{"formula": "Ruddlesden–Popper (RP) compound Sr2ZrO4", "case": "0% biaxially strained (001) film, P42/ncm structure, axes as in the high-symmetry RP parent cell, a ≤ b", "xc": "DFT-LDA", "remark": "the same calculation in PBEsol on the r2SCAN+rVV10 structure missed its lab check", "a-axis high-frequency permittivity ε∞": 4.23, "ε∞ along b": 4.23, "cc component of the high-frequency dielectric tensor ε∞": 4.18}
{"formula": "rutile-structured TiO2 with Ga-for-Ti and Cl-for-O substitutions (1 and 1, respectively, per 8-f.u. supercell)", "case": "space group Cm, lowest-energy configuration sampled, fully relaxed at zero pressure, a ≤ b in the parent rutile frame", "xc": "GGA-PBEsol", "remark": "the same calculation in PBEsol on the r2SCAN+rVV10 structure missed its lab check", "a-axis high-frequency permittivity ε∞": 6.21, "ε∞ along b": 6.21, "cc component of the high-frequency dielectric tensor ε∞": 7.38}
{"formula": "rutile-type TiO2", "case": "(101) film strained 25% of the way to the lattice of WO2, space group P1, the ideal rutile cell's axes", "xc": "GGA-PBEsol", "remark": "the same calculation in PBEsol on the r2SCAN+rVV10 structure missed its lab check; its symmetry isn't settled", "a-axis high-frequency permittivity ε∞": 6.97, "ε∞ along b": 7.07, "cc component of the high-frequency dielectric tensor ε∞": 8.70}
{"formula": "Sn-substituted perovskite CaTiO3 (4 Sn on Ti sites per 8 formula units)", "case": "one SQS supercell relaxed to zero stress, P1 symmetry, pseudocubic a ≤ b ≤ c", "xc": "DFT-LDA", "remark": "the same calculation in PBEsol on the r2SCAN+rVV10 structure missed its lab check", "a-axis high-frequency permittivity ε∞": 5.00, "ε∞ along b": 5.00, "cc component of the high-frequency dielectric tensor ε∞": 5.00}
{"formula": "PrScO3 perovskite", "case": "SG Pnma, σij = 0, pseudocubic a ≤ b ≤ c", "xc": "r²SCAN+rVV10", "remark": "not checked against measurements; from finite fields, so perhaps 2-3% low", "a-axis high-frequency permittivity ε∞": 4.43, "ε∞ along b": 4.63, "cc component of the high-frequency dielectric tensor ε∞": 4.63}
{"formula": "Ruddlesden–Popper (RP) compound Sr2TiO4", "case": "+1% biaxially strained (001) film, I4/mmm structure, axes as in the high-symmetry RP parent cell, a ≤ b", "xc": "GGA-PBEsol", "remark": "the same calculation in PBEsol on the r2SCAN+rVV10 structure missed its lab check", "a-axis high-frequency permittivity ε∞": 5.10, "ε∞ along b": 5.10, "cc component of the high-frequency dielectric tensor ε∞": 4.84}
{"formula": "rutile TiO2 with 1 Al for Ti and 1 Ta for Ti in 8 formula units", "case": "lowest arrangement found, (001) film at -2% biaxial strain, space group Cm, the ideal rutile cell's axes a ≤ b", "xc": "DFT-LDA", "remark": "the same calculation in PBEsol on the r2SCAN+rVV10 structure missed its lab check", "a-axis high-frequency permittivity ε∞": 6.74, "ε∞ along b": 6.74, "cc component of the high-frequency dielectric tensor ε∞": 7.53}
{"formula": "rutile TiO2 supercell of 16 formula units with 1 Ti replaced by Be and another 1 Be added interstitially", "case": "zero-stress geometry in C2/m, lowest-energy atomic arrangement found, directions of the perfect rutile cell, taking a ≤ b", "xc": "DFT-LDA", "remark": "the same calculation in PBEsol on the r2SCAN+rVV10 structure missed its lab check; the rutile cell is partly reconstructed; the rutile cell can't hold a distortion that may lower it", "a-axis high-frequency permittivity ε∞": 6.75, "ε∞ along b": 7.00, "cc component of the high-frequency dielectric tensor ε∞": 7.93}
{"formula": "B1 MgO with 4 substitutional Be on the Mg sublattice per 16-formula-unit supercell", "case": "single SQS, (111) film under +2% biaxial strain, space group P1, pseudocubic axes a ≤ b ≤ c", "xc": "GGA-PBEsol", "remark": "the same calculation in PBEsol on the r2SCAN+rVV10 structure missed its lab check; for one orientation of the dopants", "a-axis high-frequency permittivity ε∞": 3.20, "ε∞ along b": 3.21, "cc component of the high-frequency dielectric tensor ε∞": 3.20}
{"formula": "PbTiO3 perovskite", "case": "(001)-oriented film under +1% biaxial strain, Amm2 phase, pseudocubic axes with a ≤ b", "xc": "PBEsol on r²SCAN+rVV10 geometries", "remark": "this method missed its lab check", "a-axis high-frequency permittivity ε∞": 7.24, "ε∞ along b": 7.24, "cc component of the high-frequency dielectric tensor ε∞": 7.62}
{"formula": "KTaO3 perovskite", "case": "(001)-oriented film under +1% biaxial strain, Amm2 phase, pseudocubic axes with a ≤ b", "xc": "DFT-LDA", "remark": "the same calculation in PBEsol on the r2SCAN+rVV10 structure missed its lab check", "a-axis high-frequency permittivity ε∞": 5.44, "ε∞ along b": 5.45, "cc component of the high-frequency dielectric tensor ε∞": 5.47}
{"formula": "superlattice built from repeated rutile TiO2/ZrO2 (110) bilayers", "case": "period: 2 + 2 cation planes, stress: 0, space group: P-1, axes: ideal rutile, a ≤ b", "xc": "PBEsol on r²SCAN+rVV10 geometries", "remark": "this method missed its lab check", "a-axis high-frequency permittivity ε∞": 5.54, "ε∞ along b": 5.51, "cc component of the high-frequency dielectric tensor ε∞": 6.45}
{"formula": "Ruddlesden-Popper Sr3Ti2O7 with 2 Ba for Sr in 2 formula units", "case": "lowest arrangement found, stress-free, space group I4/mmm, the ideal Ruddlesden-Popper cell's axes a ≤ b", "xc": "DFT-LDA", "remark": "the same calculation in PBEsol on the r2SCAN+rVV10 structure missed its lab check", "a-axis high-frequency permittivity ε∞": 5.67, "ε∞ along b": 5.67, "cc component of the high-frequency dielectric tensor ε∞": 5.35}
{"formula": "Ba-substituted perovskite SrTiO3 (4 Ba on Sr sites per 8 formula units)", "case": "one quasi-random cell, (001) film at +3% biaxial strain, space group Ama2, pseudocubic axes a ≤ b", "xc": "DFT-LDA", "remark": "the same calculation in PBEsol on the r2SCAN+rVV10 structure missed its lab check; for one orientation of the dopants", "a-axis high-frequency permittivity ε∞": 5.56, "ε∞ along b": 5.56, "cc component of the high-frequency dielectric tensor ε∞": 6.13}
{"formula": "Ruddlesden–Popper (RP) compound Ba3Sn2O7", "case": "I4/mmm symmetry, relaxed to zero stress, a ≤ b along the ideal RP parent axes", "xc": "PBEsol on r²SCAN+rVV10 geometries", "remark": "this method missed its lab check", "a-axis high-frequency permittivity ε∞": 4.55, "ε∞ along b": 4.55, "cc component of the high-frequency dielectric tensor ε∞": 4.60}
{"formula": "rutile TiO2 with 1 Ti replaced by Sr and 2 by Ta in a supercell of 8 formula units", "case": "space group Cm, lowest-energy configuration sampled, fully relaxed at zero pressure, a ≤ b in the parent rutile frame", "xc": "PBEsol on r²SCAN+rVV10 geometries", "remark": "this method missed its lab check", "a-axis high-frequency permittivity ε∞": 5.40, "ε∞ along b": 5.40, "cc component of the high-frequency dielectric tensor ε∞": 6.27}
{"formula": "rutile-type TiO2", "case": "(001)-oriented film under -0.5% epitaxial strain, P42/mnm symmetry, axes of the ideal rutile cell, a ≤ b", "xc": "PBEsol on r²SCAN+rVV10 geometries", "remark": "this method missed its lab check", "a-axis high-frequency permittivity ε∞": 7.46, "ε∞ along b": 7.46, "cc component of the high-frequency dielectric tensor ε∞": 8.82}
{"formula": "rock-salt MgO", "case": "(001) film clamped to the lattice of NbN, space group I4/mmm, pseudocubic axes a ≤ b", "xc": "PBEsol on r²SCAN+rVV10 geometries", "remark": "this method missed its lab check", "a-axis high-frequency permittivity ε∞": 3.32, "ε∞ along b": 3.32, "cc component of the high-frequency dielectric tensor ε∞": 3.12}
{"formula": "rutile-type TiO2", "case": "(100) film clamped to the lattice of RhO2, space group Pnn2, the ideal rutile cell's axes", "xc": "DFT-LDA", "remark": "the same calculation in PBEsol on the r2SCAN+rVV10 structure missed its lab check", "a-axis high-frequency permittivity ε∞": 7.69, "ε∞ along b": 7.48, "cc component of the high-frequency dielectric tensor ε∞": 8.14}
{"formula": "anatase TiO2 with 1 B for Ti and 1 F for O in 8 formula units", "case": "lowest arrangement found, stress-free, space group P1, the ideal anatase cell's axes a ≤ b", "xc": "GGA-PBEsol", "remark": "the same calculation in PBEsol on the r2SCAN+rVV10 structure missed its lab check", "a-axis high-frequency permittivity ε∞": 5.95, "ε∞ along b": 5.59, "cc component of the high-frequency dielectric tensor ε∞": 5.71}
{"formula": "CaTiO3 in the perovskite structure with 6 Y and 6 Al substituting for Ca and Ti, respectively, per 8 f.u.", "case": "single SQS, zero stress, space group Pm, pseudocubic axes a ≤ b ≤ c", "xc": "GGA-PBEsol", "remark": "the same calculation in PBEsol on the r2SCAN+rVV10 structure missed its lab check", "a-axis high-frequency permittivity ε∞": 4.57, "ε∞ along b": 4.61, "cc component of the high-frequency dielectric tensor ε∞": 4.52}
{"formula": "CaTiO3 in the perovskite structure with 1 La and 1 N substituting for Ca and O, respectively, per 8 f.u.", "case": "zero-stress geometry in P1, lowest-energy atomic arrangement found, axes chosen so that apc ≤ bpc ≤ cpc", "xc": "PBEsol on r²SCAN+rVV10 geometries", "remark": "this method missed its lab check", "a-axis high-frequency permittivity ε∞": 6.33, "ε∞ along b": 6.33, "cc component of the high-frequency dielectric tensor ε∞": 6.69}
{"formula": "Zr-substituted perovskite SrTiO3 (1 Zr on Ti sites per 4 formula units)", "case": "film orientation: (110), biaxial strain: -2%, SG: P1, axes: pseudocubic, a ≤ b", "xc": "PBEsol on r²SCAN+rVV10 geometries", "remark": "this method missed its lab check; for one orientation of the dopants", "a-axis high-frequency permittivity ε∞": 5.62, "ε∞ along b": 5.63, "cc component of the high-frequency dielectric tensor ε∞": 5.75}
{"formula": "anatase TiO2 with 5 Sn for Ti in 8 formula units", "case": "one quasi-random cell, stress-free, space group P2, the ideal anatase cell's axes a ≤ b", "xc": "GGA-PBEsol", "remark": "the same calculation in PBEsol on the r2SCAN+rVV10 structure missed its lab check", "a-axis high-frequency permittivity ε∞": 4.81, "ε∞ along b": 4.81, "cc component of the high-frequency dielectric tensor ε∞": 4.85}